Crystal & Symmetry & Case & Method & Remark & Result \\
\hline
amorphous InGaZnO4 of low density (5.53 g/cm³) & - & Ga atom (bonded to 4 O; 3.93 Å from the defect) at an O vacancy holding one H (charge -1; as H on metal; the missing O was bonded to 1 In, 1 Ga and 2 Zn; nearest metals Zn at 1.9 Å, Ga at 1.9 Å, In at 2.3 Å, Zn at 2.4 Å and Ga at 3.5 Å) & LAK on r2SCAN geometries & such values missed their lab check; a learned potential made the glass; it may ionize in a larger cell; metals trap two of the electrons, and in HSE06 such forms are almost never as stable as charge +1 & ⁷¹Ga quadrupole coupling C_Q (eQV_zz/h) -14.1 MHz \\
AlH$_2$* + CuCl* → AlH$_2$Cl* + Cu* step on the (001) surface of θ-CuAl$_2$ with Al termination & - & - & r2SCAN+rVV10//rev-vdW-DF2 & the same calculation in rev-vdW-DF2 missed its lab check; the saddle is only one stage's, and another may be higher; a lower minimum lies just before the saddle; DFT didn't follow the whole path & ΔE‡ from the separately adsorbed reactants 0.24 eV \\
cubic rhodium (Rh) & Fm$\bar{3}$m, #225 & {100}-microfaceted close-packed step (A step) on the (111) surface, unreconstructed, one layer high, from the vicinal (112) surface with terraces 6.2 Å wide, for the Rh atom with 9 neighbours within 3.20 Å & GGA-PBEsol & - & atomic shift from the bulk-truncated position perpendicular to the vicinal plane (positive toward the vacuum) -0.07 Å; mean bond strain with respect to the bulk crystal -1.2 %; occupied d-band center relative to the Fermi level -2.67 eV \\
amorphous oxide with a metal composition of In:Ga:Zn = 1:3:6 & - & O atom (of a hydroxyl; neighbours Ga at 2.01 Å (which has 4 O), Zn at 2.07 Å (4 O), In at 2.27 Å (5 O); H at 1.013 Å; 1.01 Å from the defect) at interstitial H (charge +1; as a hydroxyl; nearest metals Ga at 2.4 Å, In at 2.6 Å, In at 2.6 Å, Zn at 2.7 Å and Zn at 2.9 Å) & LAK ΔSCF on r2SCAN geometries & a learned potential made the glass; without the cell's charged background, about 0.2 eV higher per unit of positive charge & E$_B$(O 1s) − ⟨E$_B$(O 1s, defect-free film)⟩ 1.63 eV \\
w-aluminum nitride & - & interstitial H, charge 0, spin 1/2, about C3v symmetry, nucleus: H with 3 Al at 1.97 Å and 3 N at 2.10 to 2.11 Å, part of the defect and with the most spin & PBEsol on HSE06 geometries & this charge is never the stable one & ¹H Fermi contact coupling 1005 MHz; T(¹H) (A∥ = A$_{iso}$ + 2T) -0.12 MHz; spin-up minus spin-down electron count in the atom's Voronoi cell 0.487 electrons \\
clean (101) facet of anatase-phase TiO$_2$ & - & ordered monolayer of the carboxylic acid C3H6O2 (R-COOH → RCOO* + H*, R = ethyl, H* on a surface anion) & rev-vdW-DF2 & not checked against measurements; a small difference, which magnifies errors & incremental reaction energy per added molecule (2.58 → 3.45 nm⁻², negative if exothermic) -1.5 eV \\
a Si dangling bond (backed by two Si and one O) near the interface of HfO2/SiO2 on Si(001) & - & 0.6 Å into the Si from interface 1, the upper (001) face of Si against SiO2 & HSE & one site in one model; this method failed its lab check & optical (vertical) transition level ε$_{opt}$(+1→0) above the valence band edge of Si 0.81 eV; reorganisation energy released in charge state 0 after vertical charge transition from +1 0.40 eV; optical (vertical) transition level ε$_{opt}$(0→+1) above the valence band edge of Si -0.06 eV; reorganisation energy released in charge state +1 after vertical charge transition from 0 0.47 eV; ΔQ between the relaxed geometries of charge states +1 and 0 2.8 amu^½ Å \\
aqueous cleavage of the Zn-O bond of Zn(OH)(H2O)2-OSn(OH)3 (a cluster model of an oxide of In, Ga, Zn or Sn, such as IGZO or ITO) by oxalic acid & - & 3 further explicit waters, etchant at 1 mol/L, a path on which the metal first binds the new group & ωB97M-V/SMD//B3LYP-D4 & this method missed its lab check; the vibrations don't confirm a saddle; the metal has fewer neighbors than in many solids, so may react far more easily than its film; the metal may hold too few waters; ωB97M-V's barriers on metals are below measured ones; forms with a further bridge, which can be much lower, were left out & Gibbs free energy barrier at 25 °C (largest rise from the reactants or any preceding minimum) 49.9 kJ/mol; decadic logarithm of the Eyring–Polanyi rate per bond in s⁻¹ at 25 °C with etchant at 1 mol dm⁻³ 4.1 \\
gaseous WI⁺ & - & quintet, cation of: tungsten monoiodide & ωB97X-D3(BJ) & - & zero-point vibrational energy (ZPVE) 0.017 eV; harmonic wavenumber (ω$_e$) 267 1/cm \\
orthorhombic Cu$_4$Zr$_3$Si$_4$ & Immm, #71 & r2SCAN structure, axes a < b < c & HSE06 + Boltzmann transport with a constant relaxation time & the same calculation in r2SCAN missed its lab check on Hall coefficients for a constant mean free path & low-field Hall coefficient R$_0$ for H ∥ a at T = 295 K -0.161 ×10⁻¹⁰ m³/C; ordinary Hall effect (OHE) coefficient in a weak b-axis magnetic field at 295 K (negative for electrons) 4.28 ×10⁻¹⁰ m³/C; low-field ordinary R$_H$ (295 K, H ∥ c) 8.89 ×10⁻¹⁰ m³/C; orientationally averaged weak-field ordinary Hall coefficient at 295 K 4.34 ×10⁻¹⁰ m³/C \\
Si$_{0.5}$Ge$_{0.5}$(100)-(2×1) with its dimer atoms each bearing one H & - & etch step (*Si)2(*SiH)GeH + H2O(g) → (*Si)2GeH(OH) + *SiH2 (H2O breaking the Ge-Si dimer bond), at a site where one Ge atom starts bonded to H at 1.54, Si at 2.40, Si at 2.41, Si at 2.44 Å, 1.22 nm² cell & r2SCAN+rVV10 & this method missed its lab check on barriers; one random arrangement of the alloy & forward activation barrier starting from the adsorbed reactant 1.59 eV; energy of the transition state relative to the isolated reactants 1.33 eV; E$_b$,rev 1.35 eV; overall barrier height, max(E$_j$ − E$_i$) for state j after state i 1.59 eV \\
Sn_Si defect 3.1 Å beneath the Ni-terminated (100) surface of δ-Ni$_2$Si & - & axes b < a < c & RPBE on rescaled rev-vdW-DF2 geometries & the same calculation in rev-vdW-DF2 missed its lab check on pure metals & segregation energy relative to the equivalent site 3.5 Å below the surface (negative if this site is favored) 0.03 eV \\
HfCl4 adsorbed on α-quartz SiO2(0001) with 9.7 F per nm² & - & coverage 0.70 per nm², intact & CCSD(T)-corrected RPA+rSE//r2SCAN+rVV10 & not checked against measurements & ΔE$_{ads}$ (negative means binding) -0.38 eV \\
cyclo[CH(O)CHCHCHCHCH] adsorbed on Ru(10-15) & - & - & rev-vdW-DF2 & - & minimum bond length from adsorbed-species oxygen to surface ruthenium 1.93 Å; minimum bond length from adsorbed-species carbon to surface ruthenium 2.12 Å; O–C bond length in the adsorbate 1.43 Å; longest C–C bond in the adsorbed species 1.52 Å \\
gaseous tetrakis(dimethylamino)germane (Ge(NMe2)4) & - & Ge atom (bonded to 4 N), isolated molecule & RPBE ΔSCF on r2SCAN+rVV10 geometries & a 3p hole stands in for the 3d one & Ge 3d5/2 XPS binding energy on the vacuum scale with single-line experimental calibration 35.83 eV; germanium 3d5/2 core-electron binding energy shift (ΔCEBE) from Ge bonded to 4 H in gaseous GeH$_4$ -1.02 eV \\
cyclic fragment cyclo[CH(SiCl$_2$)CHCHCHCH] on the Si-terminated IrSi(011) slab (cell axes b < a < c) & - & - & rev-vdW-DF2 & - & net Bader charge of the adsorbate -0.89 e; ΔWF on adsorption, 1.57 nm² per adsorbate -0.19 eV; highest harmonic vibrational frequency of the adsorbate 3094 1/cm \\